With r2SCAN, we obtain for an O atom (bonded to 2 In and 2 Zn at 1.93 to 2.13 Å) in amorphous InGaZnO4 generated with a cooling rate of 270 K/ps (quenched sample no. 7, free of defects) (remark: such values missed their lab check; a learned potential made the glass) a quadrupole coupling C_Q of ¹⁷O of 3.22 MHz and a field-gradient asymmetry η of 0.68.